{"compound": "Y4RuRh2", "space_group": "I4/mmm, tetragonal", "method": "r2SCAN meta-GGA", "electronic density of states at the Fermi level N(E_F) [per eV per atom]": 0.53}
{"compound": "Y2W2O9", "space_group": "P-1", "method": "r2SCAN shifted to the HSE06 gap", "real part of the refractive index at 589 nm with the electric field 38° off the a axis": 2.09, "index of refraction at 589 nm along a principal axis tilted 37° from b": 2.20, "refractive index n for 589 nm light polarised at 36° to the c axis": 2.29}
{"compound": "HfTi4In5", "space_group": "P4/mmm", "method": "r2SCAN meta-GGA", "remark": "metallic, and in good metals electrons carry most of the heat", "Pugh's ductility index (B/G)": 1.64, "longitudinal wave speed c_L [km/s]": 4.66, "transverse sound velocity [km/s]": 2.70, "mean sound velocity v_m [km/s]": 3.00, "Debye temperature [K]": 331, "κ_ph,min [W/(m K)]": 0.77}
{"compound": "Rb3Ce2USe6", "space_group": "C2/m, monoclinic", "method": "r2SCAN+rVV10", "mean Bader basin volume V_Bader of Rb [Å3]": 28.9, "mean Bader basin volume V_Bader of Ce [Å3]": 21.8, "mean Bader basin volume V_Bader of U [Å3]": 23.1, "mean Bader basin volume V_Bader of Se [Å3]": 39.9}
{"compound": "Sc2PtAg", "space_group": "P4/mmm, tetragonal", "method": "r2SCAN meta-GGA", "number of 3d electrons per scandium atom in filled states": 1.8, "occupied Sc 3d band center relative to the Fermi level [eV]": -2.36, "number of 5d electrons per platinum atom in filled states": 9.0, "occupied Pt 5d band center relative to the Fermi level [eV]": -3.64, "number of 4d electrons per silver atom in filled states": 9.7, "occupied Ag 4d band center relative to the Fermi level [eV]": -5.62}
{"compound": "Ba12Sr3Mg", "space_group": "P4/mmm, tetragonal", "method": "r2SCAN meta-GGA", "spontaneous magnetization [T]": 0.002, "Fermi-level spin polarization [%]": 13}
{"compound": "Rb3AgF6", "space_group": "P21/c", "method": "r2SCAN meta-GGA", "mean Bader basin volume V_Bader of Rb [Å3]": 26.4, "mean Bader basin volume V_Bader of Ag [Å3]": 12.5, "mean Bader basin volume V_Bader of F [Å3]": 17.2}
{"compound": "NbNiRu", "space_group": "Amm2", "method": "r2SCAN meta-GGA", "stiffness matrix element C11 [GPa]": 335, "stiffness matrix element C12 [GPa]": 219, "stiffness matrix element C13 [GPa]": 177, "stiffness matrix element C22 [GPa]": 328, "stiffness matrix element C23 [GPa]": 198, "stiffness matrix element C33 [GPa]": 343}
{"compound": "Rb7O2I3", "space_group": "Cmmm, orthorhombic", "method": "r2SCAN+rVV10", "m_e* [m_e]": 0.35}
{"compound": "Y2ScHf3N6", "space_group": "C2/m, monoclinic", "method": "r2SCAN meta-GGA", "light transmittance τ_v of a 10 nm layer [%]": 89, "hyperbolic bandwidth [eV]": 0.00, "mean imaginary part of the interband dielectric function from 800 to 2500 nm": 4.5}
{"compound": "TaVMo14", "space_group": "Cmmm, orthorhombic", "method": "r2SCAN meta-GGA", "unscreened Drude ħω_p [eV]": 7.58, "minimum principal-axis bare plasma energy ħω_p,min [eV]": 7.36, "energy of the lowest plasmon mode [eV]": 11.12, "−ε′/ε″ (633 nm)": 0.02, "solar absorptivity of the opaque material [%]": 34, "light transmittance τ_v of a 10 nm layer [%]": 14}
{"compound": "Mn2ZrWO8", "space_group": "Cmmm, orthorhombic", "method": "r2SCAN+U shifted to the HSE06 gap", "refractive index extrapolated to infinite wavelength": 2.26, "high-frequency dielectric constant": 5.10, "refractive index n (λ = 589 nm)": 2.35, "birefringence in the long-wavelength limit": 0.313, "birefringence at 589 nm": 0.343, "threshold energy for direct absorption of 1 per micrometer [eV]": 2.93}
{"compound": "Cs2Gd2Bi2S", "space_group": "I4/mmm, tetragonal", "method": "r2SCAN+rVV10", "real part of the relative permittivity at 633 nm": 8.4, "imaginary permittivity ε″ at 633 nm": 5.2}
{"compound": "TiCr2Si6", "space_group": "C222, orthorhombic", "method": "r2SCAN meta-GGA", "μ_Ti [μB]": 0.22, "μ_Cr [μB]": 0.89}
{"compound": "Ba2Ti3Ir4O18", "space_group": "P21/c, monoclinic", "method": "HSE06 hybrid DFT", "calculated electronic band gap [eV]": 1.5}
{"compound": "Co2NiIrAl4", "space_group": "R-3m, rhombohedral", "method": "r2SCAN meta-GGA", "remark": "metallic, and in good metals electrons carry most of the heat", "Pugh's ductility index (B/G)": 1.65, "longitudinal wave speed c_L [km/s]": 6.40, "transverse sound velocity [km/s]": 3.70, "mean sound velocity v_m [km/s]": 4.11, "Debye temperature [K]": 531, "κ_ph,min [W/(m K)]": 1.4}
{"compound": "La4In5", "space_group": "P63/mcm", "method": "r2SCAN meta-GGA", "L* (CIELAB colour)": 84, "color coordinate a*": -2, "b*": 7, "chroma C*": 8}
{"compound": "LaScF6", "space_group": "Fm-3m, cubic", "method": "r2SCAN meta-GGA", "enthalpy of formation [eV per atom]": -4.3}
{"compound": "CaAgAl2", "space_group": "R-3m", "method": "r2SCAN meta-GGA", "electric field gradient V_zz at Al [×10²¹ V/m²]": 0.79, "aluminum electric field gradient (EFG) asymmetry parameter": 0.95, "magnitude of e²qQ/h at the Al site [MHz]": 2.80, "maximum aluminum nuclear quadrupole resonance (NQR) frequency [MHz]": 0.747}
{"compound": "NaBa4P3O", "space_group": "I4/mcm, tetragonal", "method": "r2SCAN+rVV10", "magnitude of e²qQ/h at the Ba site [MHz]": 48.1, "maximum barium nuclear quadrupole resonance (NQR) frequency [MHz]": 27.0, "electric field gradient V_zz at O [×10²¹ V/m²]": -0.42, "oxygen electric field gradient (EFG) asymmetry parameter": 0.00, "magnitude of e²qQ/h at the O site [MHz]": 0.261, "maximum oxygen nuclear quadrupole resonance (NQR) frequency [MHz]": 0.078}
{"compound": "La2N2Te", "space_group": "C2/c", "method": "r2SCAN meta-GGA", "magnitude of e²qQ/h at the N site [MHz]": 2.49, "maximum nitrogen nuclear quadrupole resonance (NQR) frequency [MHz]": 1.99, "electric field gradient V_zz at Te [×10²¹ V/m²]": 7.06, "tellurium electric field gradient (EFG) asymmetry parameter": 0.86}
{"compound": "La2RuPt3Ge4", "space_group": "P-4m2, tetragonal", "method": "r2SCAN meta-GGA", "bulk modulus B_0 [GPa]": 143}
{"compound": "FePd9Sn2", "space_group": "P4/mmm, tetragonal", "method": "r2SCAN meta-GGA", "orbital-resolved DOS at E_F for Fe 3d (eV⁻¹ per Fe atom)": 0.33, "orbital-resolved DOS at E_F for Pd 4d (eV⁻¹ per Pd atom)": 0.41, "orbital-resolved DOS at E_F for Sn 5s (eV⁻¹ per Sn atom)": 0.087, "orbital-resolved DOS at E_F for Sn 5p (eV⁻¹ per Sn atom)": 0.23}
{"compound": "C14H15ClN2O2S", "space_group": "P-1, triclinic", "method": "r2SCAN+rVV10 shifted to the HSE06 gap", "refractive index extrapolated to infinite wavelength": 1.77, "high-frequency dielectric constant": 3.15, "refractive index n (λ = 589 nm)": 1.83, "birefringence in the long-wavelength limit": 0.116, "birefringence at 589 nm": 0.160, "Abbe number": 17}